r²SCAN+rVV10 predicts that acetylacetone (enol) adsorbed on hydroxylated β-Ga2O3(010), with 5.8 terminal OH and 5.8 bridging OH per nm² (coverage 0.73 per nm², intact) (remark: at best metastable, as a reacted form is lower in r2SCAN+rVV10) has a shortest adsorbate–surface O–Ga distance of 2.13 Å, a shortest H-bond donated by the adsorbate (O–H···O, H···acceptor distance) of 2.08 Å, a largest Δd(O-H) on adsorption of -0.039 Å, a largest change in C-C bond length on adsorption of -0.011 Å and a largest Δd(C-O) on adsorption of 0.010 Å.
r²SCAN+rVV10 gives O(ads) on bare GaAs(110), atomic adsorption (0.74 adsorbates per nm²) (remark: a bond of the surface opens) a shortest adsorbate–surface O–Ga distance of 1.80 Å and a shortest adsorbate–surface O–As distance of 1.80 Å.
r²SCAN+rVV10 gives O adatom on amorphous InGaZnO<sub>4</sub> with 6.9 OH/nm² (0.86 adsorbates per nm²) (remark: one small patch, and a learned potential made the glass; the surface is metastable, as it has a lower form; a bond of the surface opens) a shortest adsorbate–surface O–Ga distance of 1.87 Å and a shortest bond length between adsorbate O and surface O of 1.49 Å.